Q: What does optB86b-vdW on r2SCAN geometries give for carbon-site zinc in Mo2C in Pbcn (element-rich limits at μ_i = μ_i(pure element) or where a vacancy formation energy reaches zero, other compounds neglected) (remark: not checked against measurements)?
A: The solution energy of Zn under Mo-rich conditions, relative to bulk Zn is 4.28 eV and the solution energy of Zn under C-rich conditions, relative to bulk Zn is 4.84 eV.

Q: What does r2SCAN on r2SCAN+rVV10 geometries give for a surface Ta atom (bonded to H and 10 Ta; level with the adsorbate-free surface's top heavy atom; one of 3 alike) beside reacted AsH3 (split into As (on Ta) and 3 × H (on Ta)) on uncovered (110) face of tantalum (θ = 0.81 nm⁻²) (remark: other products may be lower)?
A: The net Bader charge of the tantalum atom in the ground state is 0.06 e, the Bader charge on core-ionised Ta, counting the hole's positive charge is -0.64 e and the spread of the Ta 4f7/2 initial-state shifts across like atoms (highest minus lowest) is 0.13 eV.

Q: What does HSE06 ΔSCF on r2SCAN+rVV10 geometries give for a C atom (bonded to H, 2 C and Co; one of 5 alike) of intact adsorbed CoCp(CO)2 on fluorinated monoclinic HfO2(-111) surface (18.3 F/nm²) (θ = 0.76 nm⁻²) (remark: not checked against measurements; the surface is metastable, as it has a lower form; a bond of the surface opens)?
A: The core-level C 1s binding-energy shift (relative to C bonded to H, 2 C and Co in gaseous CoCp(CO)2) is -0.01 eV.

Q: What does G0W0@r2SCAN + r2SCAN relaxation energies give for interstitial Ag in Aurivillius-phase SrBi2Ta2O9 in Cmc21 (remark: a lower state may be missing; less sure for a partly filled d or f shell; a charge may not be stable; the host's gap is unsure; not converged with the cell's size; not checked against measurements)?
A: The triple donor level (3+/2+) above E_v is 1.06 eV and the double donor level (2+/+) above E_v is 1.01 eV.

Task: estimate the PBEsol on r2SCAN+rVV10 geometries result for a polar orthorhombic Hf0.5Zr0.5O2(001) thin film (space group Pca2_1) with iridium (001) top and bottom electrodes shorted together (8 cation planes in the ordered alloy film, lattice mismatch taken up by straining the fcc iridium, sharp-interface monodomain model, polarization relative to the cubic fluorite parent) (remark: the same calculation in HSE06 missed its lab check; the electrode is strained by up to 7.4%; an electrode reconstructed).
Answer: n-type SBH (polarization away from the interface) 1.85 eV, Φ_n (P pointing toward the interface) 2.63 eV, φ_Bp at the interface where P points from the electrode into the film 2.19 eV and hole barrier Φ_h at the interface with positive bound polarization charge 1.41 eV

Task: estimate the r2SCAN+rVV10//rev-vdW-DF2 result for HF* + O* → OH* + F* on Ir(100) (remark: the same calculation in rev-vdW-DF2 missed its lab check; no saddle was found on the path; the top lies below the separated reactants or products).
Answer: activation energy along the proposed path, from separately adsorbed reactants -0.04 eV

Q: What does r2SCAN meta-GGA give for C on Si's site next to a vacancy of N in β-Si3N4 in P63/m (on the N site with 3 Si neighbours at a mean 1.74 Å, net spin 1 μB at charge 0 and 0 μB at charge -1, in a metastable form at charge 0) (remark: this method missed its lab check)?
A: The acceptor level (0/-) above E_v is 2.91 eV and the acceptor level (0/-) below E_c is 2.08 eV.

Q: What does ωB97M-V//ωB97X-D3(BJ) give for the ligand-exchange pathway from SiH2ICH2CH3 + Zn(C2H5)2 to SiH2(CH2CH3)2 + Zn(C2H5)I in the gas phase (remark: not checked against measurements)?
A: The enthalpy change of the reaction at 298 K is -99.0 kJ/mol, the reaction Gibbs energy Δ_rG at 100 °C and 1 bar is -92.3 kJ/mol, the reaction Gibbs energy Δ_rG at 200 °C and 1 bar is -90.6 kJ/mol, the reaction Gibbs energy Δ_rG at 300 °C and 1 bar is -88.8 kJ/mol and the reaction Gibbs energy Δ_rG at 400 °C and 1 bar is -87.0 kJ/mol.

Task: estimate the LDA on r2SCAN+rVV10 geometries result for a polar Pca2_1 ZrO2(111) slab between the (0001) faces of two ruthenium electrodes shorted together (6 cation planes thick, hcp Ru strained to fit the film, abrupt single-domain model, polarization counted from cubic fluorite, with 1/2 N added for each outermost cation at its top interface, polarized toward the top interface) (remark: not checked against measurements).
Answer: change in electron barrier height at the top interface relative to the stoichiometric interface 0.18 eV

Q: What does a mean-field microkinetic model on r2SCAN+rVV10//rev-vdW-DF2 (worse than guessing on published processes) give for thermal ALD of Rh on Rh(211) from [RhCl(CO)2]2, then CH3OH (doses: 10 Pa for 2 s then 100 Pa for 10 s, with 5 s purges) (remark: this model missed its lab check; every site acts as a step edge in the model; the model has no sink for the precursor's carbon, so any that stays limits growth; the slab's lower magnetic state isn't used; no growth of Rh; that may be false, as this functional puts deposition too far uphill)?
A: The net growth per cycle (GPC) of Rh at 200 °C is 0.056 atoms/nm².

Task: estimate the HSE06 hybrid DFT result for Ga on Al's site next to interstitial Cu in alpha-Al2O3 in R-3c (charge 0, spin 1/2, about C3 symmetry, nucleus: Al with 6 O at 1.84 to 1.99 Å, 3.35 Å from the atom with the most spin, mean of 3 alike) (remark: this charge is never the stable one; the isotropic part lacks core polarization).
Answer: isotropic hyperfine parameter a for ²⁷Al 4.22 MHz and ²⁷Al dipolar hyperfine coupling b (A_∥ = a_iso + 2b) 0.33 MHz

Q: What does HSE06 hybrid DFT give for a pair made of silicon-site scandium and carbon-site phosphorus in 4H-SiC in P63mc (4H polytype, charge +1, spin 1/2, on the quasi-cubic site of C and the quasi-cubic site of Si, about Cs symmetry, nucleus: Si with 4 C at 1.87 to 1.89 Å, 4.48 Å from the atom with the most spin, mean of 2 alike) (remark: the isotropic part lacks core polarization)?
A: The ²⁹Si A-tensor principal component of least magnitude is -3.34 MHz, the ²⁹Si A-tensor principal component of second-largest magnitude is -3.71 MHz and the ²⁹Si principal hyperfine coupling constant of largest magnitude is -11.1 MHz.

Q: What does rev-vdW-DF2 give for solid Fe2(StBu)2(NO)4 (1 formula unit per primitive cell of the C2/m molecular crystal)?
A: The mean Fe-N bond length is 1.643 Å, the mean Fe-S bond length is 2.207 Å, the mean bridged Fe-Fe distance is 2.629 Å, the minimum intermolecular C–H distance is 2.89 Å, the smallest intermolecular H–H separation is 2.34 Å and the minimum intermolecular O–H distance is 2.74 Å.

Task: estimate the r2SCAN meta-GGA result for a pair made of sulfur on a lattice site and nitrogen on a lattice site in cubic diamond (C) (most stable geometry for each charge state).
Answer: V_rel (q = +1, E_F = VBM) 9.5 Å3, relaxation volume in charge state +1 with the Fermi level at the conduction band minimum 10.4 Å3, dΔE_f/dε for (001) in-plane biaxial strain (positive in tension), q = +1, ε_F = 0 at the VBM -479 meV/%, lowest slope of formation energy vs. tensile strain among defect orientations, uniaxial stress along [110], charge +1, Fermi level at the valence band maximum -344 meV/% and strain coefficient of the formation energy (tension positive) for uniaxial loading along [110] with free lateral relaxation, most positive over orientations, charge +1, Fermi level at E_V -130 meV/%

Q: What does r2SCAN with HSE06 band edges give for indium-site iridium in ordered In0.25Al0.75P in P-43m (ordered alloy) (remark: spin-orbit coupling matters here, and is left out; less sure for a partly filled d or f shell; the host's gap may be too narrow)?
A: The double donor level (2+/+) above E_v is 0.44 eV, the double donor level (2+/+) below E_c is 1.96 eV, the donor level (+/0) above E_v is 1.06 eV, the donor level (+/0) below E_c is 1.34 eV, the acceptor level (0/-) above E_v is 1.48 eV and the acceptor level (0/-) below E_c is 0.92 eV.

Task: estimate the HSE06-D3(BJ)//r2SCAN+rVV10 result for the reaction InCH3(g) + H* → InH(CH3)* (insertion in a surface bond) at a surface N atom on AlN(000-1) covered with H (0.75 ML H (per top-layer atom), cell area 1.00 nm²) (remark: its k-points omit Γ, so the gap may be too wide).
Answer: theoretical electronic gap of the thin slab model with its surface states prior to the reaction step 4.06 eV, vacuum-referenced highest occupied level of the unreacted slab -4.77 eV, lowest unoccupied energy level of the starting slab with respect to vacuum -0.71 eV, theoretical band gap E_g of the thin slab with surface states at the transition-state geometry 2.82 eV and theoretical band gap of the thin slab with adsorbed products (surface states included) 4.29 eV

Task: estimate the LAK on r2SCAN geometries result for BP (F-43m) with C on 6.25% of the P sites (2.7×10²¹ cm⁻³) (periodic array of neutral dopants, at the undoped r2SCAN lattice, no spin-orbit coupling) (remark: not checked against measurements).
Answer: valence band maximum relative to the Fermi level in the undoped crystal with the same hole density and a uniform neutralising background 0.554 eV

Q: What does r2SCAN with semicore states give for an In atom (bonded to 6 O at 2.09 to 2.36 Å) in amorphous In-Zn oxide (In:Zn = 2:1) (defect-free, quenched sample 5) (remark: such values missed their lab check, which had only other elements; a learned potential made the glass)?
A: The ¹¹⁵In quadrupole coupling C_Q (eQV_zz/h) is 211 MHz.

Task: estimate the r2SCAN+rVV10 result for a gain peak (mostly the twist of CH2 bonded to C and Si) in the infrared difference spectrum (after less before, reacting groups only, field normal to the surface, 20 cm-1 line width) of the step Si-H* + Si(nPr)Cl3 → Si-Si(nPr)Cl2* + HCl on Si(100)-(2×1), with one H on each dimer atom (1.2 nm² cell) (remark: the product may have lower forms).
Answer: ν̃_harm 1224 1/cm

Task: estimate the r2SCAN ΔSCF on r2SCAN+rVV10 geometries result for a surface O atom (bonded to H and Zn; accepting an H bond from O; 0.6 Å above the adsorbate-free surface's top heavy atom) beside intact adsorbed Si2H6 on hydroxylated wurtzite ZnO(0001), with 5.6 bridging OH per nm² (coverage 0.92 per nm²) (remark: its lab check passed, but had no case like this; the slab has an unscreened polarization field; at best metastable, as a reacted form is lower; a bond of the surface opens).
Answer: ΔBE_final(O 1s) vs. substrate peak 1.30 eV

Task: estimate the LAK on r2SCAN geometries result for an In atom (bonded to 6 O at 2.07 to 2.46 Å) in amorphous In-Ga-Zn oxide (In:Ga:Zn = 3:2:1) (defect-free, quenched sample 3) (remark: such values missed their lab check, which had only other elements; a learned potential made the glass).
Answer: ¹¹⁵In quadrupole coupling C_Q (eQV_zz/h) 290 MHz

Task: estimate the HSE06 (relaxed in HSE06) + transition-state theory with r2SCAN prefactors result for oxygen vacancy in amorphous Ga2O3 (N = 180 atoms, sample 4) (remark: a learned potential made the glass; not checked against measurements; corrected for the glass's own relaxation; a lower path may be missing).
Answer: log10 of the pre-exponential factor of the diffusion coefficient in cm²/s, q = +2, from 100 to 400 °C -1.5

Task: estimate the transition-state theory on RPBE with PBEsol's prefactor result for a lone Hf adatom at a square-microfaceted A step on Pd(111) (remark: the same calculation in r2SCAN+rVV10 missed its lab check on barriers; the adatom is metastable, as it's lower once it enters or rearranges the surface; the slab's magnetism may be an artefact).
Answer: single-path rate of adatom descent at the step via the hopping mechanism at 25 °C 2.1e-10 s⁻¹, single-path rate of adatom descent at the step via the hopping mechanism at 100 °C 5.5e-06 s⁻¹, single-path rate of adatom descent at the step via the hopping mechanism at 250 °C 0.59 s⁻¹ and single-path rate of adatom descent at the step via the hopping mechanism at 400 °C 360 s⁻¹

Q: What does r2SCAN meta-GGA give for an extra Y atom in amorphous Hf41Si11N48 (relaxed from the largest voids, mean over sites) (remark: a learned potential made the glass)?
A: The q_Bader(Y) at the energy minimum is 1.83 e, the V_B(Y), relaxed site is 13.5 Å3, the magnetic moment of Y at rest is 0 Bohr magnetons and the d_min(Y–X) at rest, X = any neighbouring atom is 2.25 Å.

Q: What does r2SCAN+rVV10 on rescaled rev-vdW-DF2 geometries give for interstitial S in the subsurface of Si-terminated IrSi(011) (cell axes with b < a < c, 1.3 S/nm², most stable site within the top 2.15 Å) (remark: the same calculation in rev-vdW-DF2 missed its lab check on pure metals; metastable, as a structure with a displaced host atom lies over 1 eV lower)?
A: The energy of absorption of sulfur with respect to gaseous H2S minus H2 (negative when exothermic) is 2.81 eV and the relative energy vs. surface S is 4.09 eV.

Q: What does PBEsol on r2SCAN geometries give for interstitial vanadium in Ta4N5 in I4/m (remark: not checked against measurements)?
A: The heat of solution of V from bulk vanadium is 0.03 eV.

Task: estimate the LAK on r2SCAN geometries result for a Zn atom (bonded to 4 O at 1.95 to 2.00 Å) (the lower in coupling of 2 such) in amorphous In-Zn oxide (In:Zn = 1:3) (defect-free, quenched sample 7) (remark: such values missed their lab check; a learned potential made the glass).
Answer: ⁶⁷Zn quadrupolar coupling constant C_Q -6.8 MHz

Task: estimate the B3LYP-D4/C-PCM result for the fifth transition state in the aqueous cleavage of the Si-N bond of Si(OSiH3)(NH2)2-NHSiH3 (a cluster model of silicon oxynitride) by H3PO4 with H3O⁺ (3 further explicit waters, etchant at 1 mol/L, its parts already together, associative path; at this point: H transfer).
Answer: Si-N bond distance (bond to the leaving group) 1.784 Å and magnitude of the imaginary frequency ν‡ 811 1/cm

Task: estimate the HISS result for a pair made of interstitial lithium and oxygen-site carbon in alpha-quartz SiO2 (spin-polarized, total moment 1 μB at charge state 0 and 0 μB at charge state -1) (remark: this method missed its lab check).
Answer: acceptor level (0/-) above E_v 5.15 eV and acceptor level (0/-) below E_c 3.83 eV

Task: estimate the LAK on r2SCAN geometries result for an O atom (bonded to 1 Ga and 2 Zn at 1.80 to 1.96 Å) in a-Ga-Zn-O (cation ratio Ga:Zn = 2:1) (melt-quench model no. 5, without defects) (remark: such values missed their lab check; a learned potential made the glass).
Answer: ¹⁷O quadrupole coupling constant (C_Q) 4.40 MHz

Task: estimate the harmonic transition-state theory on r2SCAN+rVV10//rev-vdW-DF2 result for bond scission in adsorbed CH2CHCC yielding CHCHCC* + H* on the Si/Ti-terminated (131) plane of the C54 polymorph of TiSi2 (Miller indices for a < b < c) (remark: the same calculation in rev-vdW-DF2 missed its lab check on barriers).
Answer: log₁₀ of the forward rate constant k_f (s⁻¹) at 200 °C 7.0, log₁₀ of the forward rate constant k_f (s⁻¹) at 300 °C 7.9, log₁₀ of the forward rate constant k_f (s⁻¹) at 400 °C 8.6 and log10 k_b (s⁻¹ per site, unit coverages) at 300 °C 9.6

Task: estimate the rev-vdW-DF2 result for the surface step SiClN(CH3)2* → N(CH3)2* + SiCl* on molybdenum/silicon-terminated tetragonal MoSi2(110) (remark: not checked against measurements).
Answer: energy of reaction with all species adsorbed separately 0.37 eV